Simulation summary

Task: estimate the r2SCAN+D3(BJ) result for CdS (P-6m2).
Answer: E − E_WZ 274.1 meV atom⁻¹

Task: estimate the rigid-ion Morse (force field) result for BCT-zinc oxide (remark: doubtful: it includes the strain energy of another functional's geometry).
Answer: E − E_WZ 30.28 meV atom⁻¹

Task: estimate the MACE-MPA-0 (machine-learned potential) result for BN (P-6m2).
Answer: E − E_WZ 2451 meV atom⁻¹

Task: estimate the RPBE+D3 result for cadmium telluride (P3m1, #156) (remark: doubtful: it includes the strain energy of another functional's geometry).
Answer: E − E_WZ 273.2 meV atom⁻¹

Q: What does DFT-r2SCAN give for layered hexagonal AlN (P63/mmc) (started as P63/mmc) (remark: doubtful: it includes the strain energy of another functional's geometry)?
A: The E − E_WZ is 101.6 meV atom⁻¹.

Task: estimate the DFT (LDA) result for zinc-blende aluminum phosphide.
Answer: E − E_WZ -3.78 meV atom⁻¹

Task: estimate the CHGNet 0.3.0 (machine-learned potential) result for zinc-blende GaN (F-43m).
Answer: E − E_WZ 9.60 meV atom⁻¹

Q: What does DFT (LDA) give for zinc-blende CdSe (F-43m)?
A: The E − E_WZ is -1.26 meV atom⁻¹.

Q: What does DFT-PBE give for SiC (P3m1)?
A: The E − E_WZ is -2.54 meV atom⁻¹.

Q: What does PET-OMat-S (machine-learned potential) give for γ-silver iodide (initial structure: I-4m2)?
A: The E − E_WZ is 0.54 meV atom⁻¹.

Task: estimate the PET-OMAD-S (machine-learned potential) result for zinc-blende NbN (F-43m).
Answer: E − E_WZ 15.99 meV atom⁻¹

Q: What does PET-MAD-S 1.6 (machine-learned potential) give for B8 aluminum arsenide?
A: The E − E_WZ is 314.3 meV atom⁻¹.